DFT results

crystal  space group  system  method  remark  result
the third transition state in the aqueous cleavage of the Si-Si bond of SiH3-SiH3 (a cluster model of silicon) by OH⁻ with N(CH3)4⁺  -  3 further explicit waters, etchant at 1 mol/L, its parts already together, associative path; at this point: H transfer  B3LYP-D4/C-PCM  -  Si-Si distance (bond to the leaving group) 4.083 Å; magnitude of the imaginary frequency 742 cm-1
Al-substituted Pbca Hf0.5Zr0.5O2 (antipolar orthorhombic), Al/(all cations) = 6.25%, compensating O vacancy site fraction = 1.56%  -  relaxed lattice parameters and positions (zero stress), one Hf15Zr15Al2O63 SQS, no configurational averaging  r2SCAN+rVV10  -  effective coordination number of Al 4.8; mean bond length of Al 1.907 Å; effective coordination number of Hf 6.8; mean bond length of Hf 2.131 Å; effective coordination number of Zr 6.6; mean bond length of Zr 2.140 Å
oxidative addition RhCl(CO)2(g) + H2(g) → RhH2Cl(CO)2(g)  -  -  transition-state theory with Eckart tunneling on ωB97M-V//ωB97X-D3(BJ)  this method missed its lab check on rates; overstated, as the saddle lies below the reactants; may be far slower at low pressure  log10 of the rate constant in cm³ molecule⁻¹ s⁻¹ (100 °C, high-pressure limit) -8.8; log10 of the rate constant in cm³ molecule⁻¹ s⁻¹ (200 °C, high-pressure limit) -9.0; log10 of the rate constant in cm³ molecule⁻¹ s⁻¹ (300 °C, high-pressure limit) -9.3; log10 of the rate constant in cm³ molecule⁻¹ s⁻¹ (400 °C, high-pressure limit) -9.6
uncovered Ru(0001) surface  -  reaction MoO2Cl* → MoO2* + Cl* (further dissociation; following MoO2Cl2 → MoO2Cl* + Cl*; the grafted Mo is bonded to three Ru of the surface), slab model with a 1.01 nm² lateral cell  rev-vdW-DF2//r2SCAN+rVV10  not checked against measurements; a higher saddle may lie on the way  activation barrier 0.53 eV; reverse barrier 0.21 eV
SrNi5P3  Cmcm  at the r2SCAN equilibrium geometry, lattice constants ordered a < c < b  DFT (r2SCAN)  -  mean Fermi velocity 3.03 ×10⁵ m/s
HCOOH/diamond(100)-(2×1) with one H on every dimer atom  -  0.99 intact molecules per nm²  rev-vdW-DF2//r2SCAN+rVV10  not checked against measurements  adsorption energy (negative if bound) -0.20 eV
lone rhodium adatom at an A step on Rh(111) whose edge has antimony in every second site  -  -  transition-state theory on r2SCAN+rVV10 with PBEsol's prefactor  this method missed its lab check on barriers; the adatom is metastable, as it's lower once it enters or rearranges the surface; the slab's magnetism may be an artefact; the added element's arrangement is assumed; the prefactor is assumed, and may be tenfold off; only a scale, as the barrier is under 3 kT  rate per path of descending the step by exchange (25 °C) 1.6e+12 s⁻¹; rate per path of descending the step by exchange (100 °C) 1.6e+12 s⁻¹; rate per path of descending the step by exchange (250 °C) 1.7e+12 s⁻¹; rate per path of descending the step by exchange (400 °C) 1.7e+12 s⁻¹
the gas-phase ligand exchange IrF6 + BCl3 → IrClF5 + BCl2F  -  -  ωB97X-D3(BJ)  -  transition-state entropy at 298 K and 1 bar (relative to the separated reactants, quartet path, step 1 of 2) -131.4 J/(mol K); zero-point contribution to the transition-state enthalpy (relative to the separated reactants, quartet path, step 1 of 2) -1.2 kJ/mol
loss of neutral CO from FeH(CO)⁻ to form FeH⁻ in the gas phase  -  -  ωB97M-V//ωB97X-D3(BJ)  not checked against measurements; spin-contaminated  dissociation energy at 0 K 1.27 eV
Ca and Ta co-doped wurtzite AlN (33.3% and 16.7% of cation sites, respectively)  -  relaxed lattice parameters and positions (zero stress), one Al24Ca16Ta8N48 SQS, no configurational averaging  DFT (PBEsol)  the same calculation in r2SCAN+rVV10 missed its lab check  optical permittivity perpendicular to c 5.85; optical permittivity along c 6.17
amorphous SiO2 slab with an areal density of 4.1 OH per nm²  -  etch step (*O)2Si(OH)2 + HF(g) → (*O)SiF(OH)2 + *OH (HF breaking the Si-O back bond), one Si at the site coordinated before the step to O at 1.60, 1.63, 1.64 and 1.64 Å, 1.45 nm² simulation cell  r2SCAN+rVV10  this method missed its lab check on barriers; one patch of a glass that a learned potential made; one site of one small amorphous model; the surface is metastable, as it has a lower form  activation barrier (from the adsorbed state) 1.05 eV; transition-state energy (relative to the separated reactants) 0.35 eV
NH2N* → NHN* + H* on Mo(111)  -  -  r2SCAN+rVV10//rev-vdW-DF2  the same calculation in rev-vdW-DF2 missed its lab check  activation barrier from the adsorbed reactant 0.87 eV
thermal ALD of CuAl2 on Al-terminated θ-CuAl2(001) from [CuCl]3, then Al(N(CH3)2)3, then H2  -  doses: 10 Pa for 2 s then 100 Pa for 10 s then 100 Pa for 10 s, with 5 s purges  a mean-field microkinetic model on rev-vdW-DF2 (worse than guessing on published processes)  this model missed its lab check; growth from the precursor alone may be false; saturation is unsure, as dense layers rebuild the surface; self-limited growth, off the film's composition, with solid C favoured; the amount may depend on the film's assumed reach  net Al growth per cycle (200 °C) 18 atoms/nm²; net Cu growth per cycle (200 °C) 22 atoms/nm²; net Al growth per cycle (300 °C) 7.8 atoms/nm²; net Cu growth per cycle (300 °C) 16 atoms/nm²
tetragonal (P42/nmc) Hf0.5Zr0.5O2 with Sc on 6.25% of the cation sites and F on 3.12% of the anion sites  -  stress-free, one quasi-random Hf15Zr15Sc2O62F2 cell  r2SCAN+rVV10  not checked against measurements  shortest edge of the pseudocubic cell 5.068 Å; middle edge of the pseudocubic cell 5.070 Å; longest edge of the pseudocubic cell 5.192 Å
Si(100)-(2×1) slab fully F-capped at the dimers, one F per dimer atom  -  etch step F2(g) → F (on a further Si) + F (on its neighbour Si and a further Si), with the surface's Si-Si parted (the first reaction of F2 near the Ge-Si back bond of (*Si)2GeF2; once the site has reacted with 1 F2; Ge in place of the reacting Si atom), periodic surface cell, 1.18 nm² in area  HSE06-D3(BJ)//r2SCAN+rVV10  r2SCAN+rVV10 missed its lab check on barriers; another bond may react more easily; the saddle may be that of another motion  activation barrier (from the adsorbed state) 0.03 eV; transition-state energy (relative to the separated reactants) 0.02 eV; reverse barrier 5.36 eV; overall barrier (largest rise from any state to a later one) 0.03 eV
2H-AlN  -  arsenic substituting for nitrogen, charge +1, spin 1/2, about C3v symmetry, nucleus: N with 4 Al at 1.85 to 1.90 Å, 3.1 Å from the atom with the most spin, mean of 3 alike  r2SCAN on HSE06 geometries  -  quadrupole coupling eQVzz/h of ¹⁴N 0.26 MHz; net spin on the atom (in its Voronoi cell) 0.072 electrons
gaseous SnH2(iPr)⁺  -  cation of: dihydrido(isopropyl)tin  ωB97M-V//ωB97X-D3(BJ)  -  ground-state spin multiplicity 1
gas-phase reaction Mg(triaz)2 → Mg(triaz) + triaz  -  triaz: 1,3-diisopropyltriazenido  PBE0-D3(BJ)  -  Mg-N distance to the leaving ligand in the reactant 2.059 Å; total Wiberg-Mayer bond order to the leaving ligand 0.42; Bader charge on the leaving ligand in the reactant -0.85 e; electronic dissociation energy to unrelaxed fragments 441 kJ/mol
P42/nmc tetragonal Hf0.5Zr0.5O2, Sc on 18.8% of cation sites, compensating O vacancies on 4.69% of O sites  -  relaxed lattice parameters and positions (zero stress), one Hf13Zr13Sc6O61 SQS, no configurational averaging  HSE06 on r2SCAN+rVV10 geometries  not checked against measurements; the polar phase is strongly distorted; a more distorted form of the stress-free polar phase is lower; the tetragonal cell is distorted, and is tetragonal only on average; nearer to cubic than to tetragonal  highest filled level relative to the polar Pca21 phase's (aligned at the anions) -0.12 eV; lowest empty level relative to the polar Pca21 phase's (aligned at the anions) 0.14 eV
Σ41 (910)[001] symmetric tilt grain boundary in fcc Al  -  -  DFT (r2SCAN)  this method missed its lab check  grain boundary energy 0.576 J/m²; excess volume per area 0.29 Å
a free-standing (112) film of 8 cation layers cut from tetragonal (P42/nmc) HfO2  -  indexed on a 3.6 × 3.6 × 5.2 Å cell, with 1 × (O replaced by 2 Cl) on each face per 36 Å² cell  PBEsol on r2SCAN+rVV10 geometries  not checked against measurements; it may have no barrier to the lower form; only metastable  surface energy (mean of both faces, relative to the crystal and free HCl and H2O at 0 K) 0.54 J/m²; energy relative to the bulk monoclinic (P21/c) phase and free HCl and H2O at 0 K 288.7 meV per cation; energy change from the bare film (per O replaced by 2 Cl, taking up HCl and giving off H2O, negative if favorable) -2.635 eV; magnitude of the difference between its faces' vacuum levels 0.00 eV
unsupported 8-cation-layer ZrO2 (-101) slab cleaved from the monoclinic P21/c phase  -  1 H2O adsorbed on each surface per 35 Å² cell  LDA on r2SCAN+rVV10 geometries  not checked against measurements  energy relative to the bulk monoclinic (P21/c) phase and free H2O at 0 K 206.5 meV per cation
gaseous OH  -  -  ωB97X-D3(BJ)  -  dipole moment 1.75 D
Si–N bond cleavage in Si(NH2)(OH)2-NH2 (silicon nitride cluster model) via acid hydrolysis with aqueous H3O⁺  -  3 extra explicit H2O, [etchant] = 1 M, associative pathway  PBE0-D3(BJ)/SMD//B3LYP-D4  this method missed its lab check; in ωB97M-V/SMD it lies below a neighboring minimum, so is no barrier from that side  Gibbs energy of the second transition state relative to the separated reactants (H transfer, 25 °C) -13.0 kJ/mol; Gibbs energy of the third transition state relative to the separated reactants (2 H transfers, 25 °C) -13.6 kJ/mol